Q: What does DFT-PBEsol give for rhombohedral Mo2AlC [R3m]?
A: The heat of formation is -0.21 eV atom⁻¹.

Task: estimate the HISS result for the monoclinic SrSnS2 (100) surface [P21/m] (8.4 Å film).
Answer: IP 5.01 eV

Q: What does BLYP give for WV2O5N [Cm] (middle pair)?
A: The electronic DOS in a window of about ±0.4 eV centered on the Fermi energy is 0.403 states/eV per atom, the spin polarization P close to the Fermi level is 85.93 %, the total spin moment per cell is 5.957 μ_B and the maximum local spin moment is 1.659 μ_B.

Q: What does WC give for orthorhombic MgCoF4 [Cmmm] (under +1% of biaxial strain in the (001) plane ({001} on the underlying tetragonal axes))?
A: The maximum local spin moment is 2.628 μ_B.

Q: What does hybrid DFT (HSE06) give for tetragonal Ti4In2C [I41/amd]?
A: The electronic DOS in a window of about ±0.4 eV centered on the Fermi energy is 0.559 states/eV per atom.

Task: estimate the DFT (r2SCAN) result for rhombohedral YSc3Ni4 [R-3m].
Answer: electronic DOS in a window of about ±0.4 eV centered on the Fermi energy 0.643 states/eV per atom

Q: What does DFT (r2SCAN) give for the orthorhombic Ba2CaS3 (100) surface [Immm] (6.4 Å film)?
A: The E_surf is 0.86 J/m2.

Task: estimate the hybrid DFT (HSE06) result for Ge at the Ti position in cubic Laves phase TiCo2 (1 in 8).
Answer: electronic DOS in a window of about ±0.4 eV centered on the Fermi energy 0.492 states/eV per atom, spin polarization P close to the Fermi level -5.75 %, total spin moment per cell 17.57 μ_B and maximum local spin moment 1.914 μ_B

Q: What does WC give for the orthorhombic ZnSn4 (001) surface [Ccce] (9.8 Å film)?
A: The theoretical Eg is 0.00 eV.

Q: What does hybrid DFT (HSE06) give for a neutral S-on-Pt antisite in cubic PtS2 [Fd-3m] (24-atom cell, S-rich)?
A: The ΔEf is 2.20 eV.

Q: What does DFT-PBEsol give for a neutral Bi-on-Pt antisite in tetragonal Hf2Pt2InBi [I-42d] (24-atom cell, from the pure elements)?
A: The ΔEf is 5.93 eV.

Q: What does PET-OMat-S (machine-learned potential) give for monoclinic Ag3Pt2Cu3 [C2/m]?
A: The bulk modulus B0 is 139 GPa.

Task: estimate the DFT-PBEsol result for P substituting for B (3-fold site) in UNiB4 [I4/mmm] (1 in 32).
Answer: electronic DOS in a window of about ±0.4 eV centered on the Fermi energy 0.953 states/eV per atom, spin polarization P close to the Fermi level 27.55 %, total spin moment per cell 8.07 μ_B and maximum local spin moment 0.946 μ_B

Q: What does SOGGA give for Ni substituting for Au in LaAuO [P4/nmm] (1 in 16) (remark: doubtful: it includes the strain energy of another functional's geometry)?
A: The ΔE_sub is 1.61 eV.

Task: estimate the DFT (LDA) result for the anti-CdCl2-type Cs2O (11-20) surface (6.2 Å film).
Answer: E_vac − E_CBM 1.96 eV
Measurements on Cs2O (R-3m) find an electron affinity of 0.6 eV (n-type).

Q: What does r²SCAN+SOC give for Pb at the Ta position in beta-Ta2N (1 in 18)?
A: The electronic DOS in a window of about ±0.4 eV centered on the Fermi energy is 0.356 states/eV per atom.